DFT results

Within r²SCAN-D4/SMD//B3LYP-D4, the aqueous cleavage of the Ge-Ge bond of GeH2(GeH3)-GeH3 (a cluster model of germanium) by HF (4 further explicit waters, etchant at 1 mol/L, direct path with no adduct) (remark: this method missed its lab check; the change with temperature is unreliable; a structure keeps a stray imaginary mode; ωB97M-V's barriers for Ge and SiGe are far above those from measured etch rates) is found to have a log10 of the per-bond transition state theory rate in s⁻¹ at 80 °C in 1 M etchant of -10.2.

the aqueous cleavage of the Si-O bond of Si(OSiH3)(OH)F-OSiH3 (a cluster model of SiO2) by water (helped by NH3) (3 further explicit waters, etchant at 1 mol/L, associative path) was studied in ωB97M-V/C-PCM//B3LYP-D4 (remark: this method missed its lab check; the change with temperature is unreliable), where its log10 of the per-bond transition state theory rate in s⁻¹ at 80 °C in 1 M etchant equals 3.1.

Ge–O bond cleavage in Ge(OH)3-OH by F⁻ in aqueous solution (3 extra explicit H2O, [etchant] = 1 M, associative pathway) was studied in PBE0-D3(BJ)/SMD//B3LYP-D4 (remark: this method missed its lab check), where its log10 of the per-bond transition state theory rate in s⁻¹ at 25 °C in 1 M etchant equals 1.4.

the aqueous cleavage of the Si-Si bond of SiH(OSiH3)(SiH3)-SiH3 (a cluster model of silicon's native oxide) by F⁻ with NH4⁺ (explicit solvation by 3 extra waters, 1 molar etchant in preassociated form, associative channel) was studied in ωB97M-V/C-PCM//B3LYP-D4 (remark: this method missed its lab check; the change with temperature is unreliable), where its log10(k_Eyring/s⁻¹) per bond at 80 °C with 1 mol/L pre-associated etchant equals 0.1.

Within r²SCAN-D4/SMD//B3LYP-D4, Si–Ge scission in SiGe by F⁻(aq) with NH4⁺(aq) (cluster model: SiH(GeH3)(OH)-GeH3) (explicit solvation by 3 extra waters, 1 molar etchant in preassociated form, associative channel) (remark: this method missed its lab check; the change with temperature is unreliable; ωB97M-V's barriers for Ge and SiGe are far above those from measured etch rates) is found to have a log10(k_Eyring/s⁻¹) per bond at 80 °C with 1 mol/L pre-associated etchant of 4.2.

Within PBE0-D3(BJ)/SMD//B3LYP-D4, the aqueous cleavage of the Si-N bond of Si(NH2)3-N(SiH3)2 (a cluster model of silicon nitride) by HCl (3 further explicit waters, etchant at 1 mol/L, its parts already together, direct path with no adduct) (remark: this method missed its lab check; the change with temperature is unreliable; another of the molecules may react from a side branch more easily; ωB97M-V's Si-N barriers are far below those from measured etch rates) is found to have a log10(k_Eyring/s⁻¹) per bond at 80 °C with 1 mol/L pre-associated etchant of -0.6.

aqueous-phase B–O cleavage of the borosilicate glass model B(OH)F–OSi(OH)3 by the HF/H3O⁺ combination (explicit solvation by 3 extra waters, 1 molar etchant in preassociated form, associative channel) was studied in ωB97M-V/C-PCM//B3LYP-D4 (remark: this method missed its lab check; rough, as its top isn't a saddle), where its log10(k_Eyring/s⁻¹) per bond at 25 °C with 1 mol/L pre-associated etchant equals 4.9.

the aqueous cleavage of the Si-N bond of SiF3-N(SiH3)2 (a cluster model of silicon nitride) by H3PO4 (6 further explicit waters, etchant at 1 mol/L, associative path) was studied in LC-ωPBE-D3(BJ)/SMD//B3LYP-D4 (remark: this method missed its lab check; the change with temperature is unreliable; ωB97M-V's Si-N barriers are far below those from measured etch rates), where its log10 of the per-bond transition state theory rate in s⁻¹ at 80 °C in 1 M etchant equals 6.5 and its log10 of the per-bond transition state theory rate in s⁻¹ at 160 °C in 1 M etchant equals 5.6.

Within PBE0-D3(BJ)/SMD//B3LYP-D4, the oxidation of the Ge–Si bond in SiGe (modeled as a Ge(OH)3-SiH3 cluster) by H2O2 together with F⁻ in aqueous solution (1 mol dm⁻³ preassociated etchant, 3 further water molecules treated explicitly, oxidation in more than one elementary step) (remark: this method missed its lab check; the change with temperature is unreliable; B3LYP-D4 and ωB97M-V disagree, so the saddle may be misplaced; ωB97M-V's barriers for Ge and SiGe are far above those from measured etch rates) is found to have a log10(k_Eyring/s⁻¹) per bond at 80 °C with 1 mol/L pre-associated etchant of 2.2.

the aqueous cleavage of the Si-C bond of Si(OH)3-C2H5 (a cluster model of a low-k film, as made or after a plasma) by acid hydrolysis with H3O⁺ (3 more waters included explicitly, 1 mol dm⁻³ etchant, proceeds dissociatively) was studied in LC-ωPBE-D3(BJ)/SMD//B3LYP-D4 (remark: this method missed its lab check; the change with temperature is unreliable; probably too high, as the hydronium must stay beside the bond), where its log10 of the per-bond transition state theory rate in s⁻¹ at 80 °C in 1 M etchant equals -14.4 and its log10 of the per-bond transition state theory rate in s⁻¹ at 160 °C in 1 M etchant equals -11.1.

Within ωB97M-V/SMD//B3LYP-D4, HF attack on an In(OH)2(H2O)-PH2 cluster representing InP with In–P bond rupture in aqueous medium (no extra explicit waters, [etchant] = 1 mol/L, route where the incoming group first coordinates the metal) (remark: this method missed its lab check; the change with temperature is unreliable; the metal has fewer neighbors than in many solids, so may react far more easily than its film; the metal may hold too few waters; ωB97M-V's barriers on metals are below measured ones) is found to have a log10 of the per-bond transition state theory rate in s⁻¹ at 80 °C in 1 M etchant of -3.7.

Within LC-ωPBE-D3(BJ)/SMD//B3LYP-D4, the hydrolytic Si-O bond cleavage in Si(SiH3)3-OH, representing silicon, by water in water (3 additional explicit water molecules, pure water, associative mechanism) (remark: this method missed its lab check; the change with temperature is unreliable) is found to have a log₁₀(k_TST/s⁻¹) per bond (pure H₂O, 80 °C) of -3.9 and a log₁₀(k_TST/s⁻¹) per bond (pure H₂O, 160 °C) of -2.5.